Computed values

Task: estimate the HSE06 result for ordered BeCd0.5Zn0.5Te2 (space group P3m1).
Answer: formation energy -0.47 eV/atom

Q: What does HSE06 give for TiHf2NbC2 (space group Pm)?
A: The formation energy is -0.71 eV/atom.

Task: estimate the LDA result for PbZn3S2Se2 (space group Cmm2).
Answer: formation energy -0.60 eV/atom

Task: estimate the LDA result for Pb3GeS4 (space group Amm2).
Answer: formation energy -0.52 eV/atom

Task: estimate the LDA result for AgCd2GaTe4 (space group I-42m) (remark: doubtful: it includes the strain energy of another functional's geometry).
Answer: formation energy -0.26 eV/atom

Task: estimate the PBEsol result for Ca2Rh3Zn (space group R-3m).
Answer: formation energy -0.44 eV/atom

Task: estimate the r2SCAN result for ScAgGa (space group Imm2).
Answer: formation energy -0.49 eV/atom

Q: What does MACE-MPA-0 (machine-learned potential) give for ordered Rb0.5Na0.5InBr2 (space group P2/m)?
A: The formation energy is -1.27 eV/atom.